Crystal  Space group  Method  Result
In2 S4 Te1  #87  r2SCAN+rVV10  1D u_rms(In) at 298 K 0.129 Å; 1D u_rms(Te) at 298 K 0.118 Å; 1D u_rms(S) at 298 K 0.120 Å
Cr1 In1 O6 Sb1  #102  r2SCAN+U  1D u_rms(In) at 298 K 0.063 Å; 1D u_rms(Cr) at 298 K 0.056 Å; 1D u_rms(Sb) at 298 K 0.054 Å; 1D u_rms(O) at 298 K 0.075 Å
ordered Ga0.5Al0.5Sb  #122  r2SCAN+rVV10  1D u_rms(Ga) at 298 K 0.107 Å; 1D u_rms(Al) at 298 K 0.105 Å; 1D u_rms(Sb) at 298 K 0.098 Å
platinum(IV) selenide  #166  r2SCAN+rVV10  1D u_rms(Pt) at 298 K 0.093 Å; 1D u_rms(Se) at 298 K 0.102 Å